Computed values

[r2SCAN on HSE06 geometries] 4H-SiC in P63mc, Mg on Si's site next to Mg on Si's site, 4H polytype, charge +1, spin 5/2, on the hexagonal site of Si and the quasi-cubic site of Si, about Cs symmetry, nucleus: C with 3 Si at 1.84 to 1.86 Å and 1 Mg at 2.11 Å, 3.46 Å from the atom with the most spin, mean of 2 alike (remark: in a test radical the isotropic part was over 25% off the all-electron value): carbon-13 contact hyperfine coupling = 12.5 MHz, b(¹³C) (where A∥ = a + 2b) = 8.22 MHz
[DD-PBE0 on HSE06 geometries] C in Fd-3m, S on C's site next to Si on C's site, charge -1, spin 1/2, about Cs symmetry, nucleus: C with 4 C at 1.50 to 1.57 Å, 1.5 Å from the atom with the most spin: carbon-13 contact hyperfine coupling = 37.9 MHz, b(¹³C) (where A∥ = a + 2b) = 1.08 MHz, net unpaired spin inside the atomic Voronoi polyhedron = 0.007 electrons